Computed values

Q: What does mBJ give for S$_4$ScTl$_2$Y (P2/m) (remark: doubtful)?
A: The electron effective mass is 1.20 m_0.

Q: What does DFT-r2SCAN give for orthorhombic GaAlIn2Zr4 (Cmmm, orthorhombic) (biaxial ε∥ = -2%, (001) plane)?
A: The V/N is 20.0 Å^3/atom.